First-principles data

With PBEsol, we obtain for Ca₂CdTe₃ in #71 an effective mass of electrons of 0.73 m0. With r²SCAN, we obtain for tarbuttite (HZn₂PO₅) an effective mass of electrons of 0.42 m0. Calculations on MgHF in #31 with WC (remark: doubtful) yield an effective mass of electrons of 0.75 m0. With LDA, we obtain for C₄H₄N₆S₂ in #15 (under an applied pressure of 8 GPa) (remark: doubtful) an effective mass of electrons of 2.71 m0. Calculations on ScInO3 in P2/m (on the lattice of GaInO3) with GAM yield an effective mass of electrons of 0.54 m0. Calculations on MgBe₃Se₄ in #215 (+3% biaxial strain parallel to (001)) with r²SCAN yield an effective mass of electrons of 0.44 m0. With MS-PBEl, we obtain for In₂GaN₃ in #71 an effective mass of electrons of 0.08 m0. With LDA, we obtain for LiIrS₂ in #164 (remark: doubtful) an effective mass of electrons of 0.53 m0.